Calculated properties

crystal, system, method, remark, "removal energy of the most easily removed site found, with surface species providing any ligands [eV]"
"initially bare Si(111), with adatoms and rest atoms (2×2), after adsorbing 10.4 Cl per nm²", "removal of one surface atom as SiCl3(g), 1.53 nm² cell", HSE06//r²SCAN+rVV10, "not checked against measurements; a rebuilt layer, which a real surface needn't reach; an upper bound", 2.09
"a-Si₂N₂O bearing 1.7 NH₂, 3.4 OH and 3.4 NH nm⁻², after adsorption of 5.1 HCl nm⁻²", "removal of one surface atom as SiCl4(g), A = 1.18 nm² per surface cell", HSE06//r²SCAN+rVV10, "not checked against measurements; a rebuilt layer, which a real surface needn't reach; an upper bound; one patch of a glass that a learned potential made; the starting surface has a lower form", 7.33
"initially bare Cu(100), after adsorbing 11.8 F per nm²", "removal of one surface atom as CuF(g), 1.01 nm² cell", RPBE//r²SCAN+rVV10, "not checked against measurements; a rebuilt layer, which a real surface needn't reach; an upper bound", 1.92
"GaN(10-10), with one F on each top Ga and one H on each top N, after adsorbing 2.0 HF per nm²", "removal of one surface atom as GaF3(g), 0.99 nm² cell", RPBE//r²SCAN+rVV10, not checked against measurements; an upper bound, 2.07